{"compound": "MgO", "system": "H at an interstitial site (H_{i}), charge -1, Td symmetry, local vibrational mode: the only one, 3-fold degenerate", "method": "PBEsol at r²SCAN's lattice", "harmonic wavenumber [cm-1]": 1680}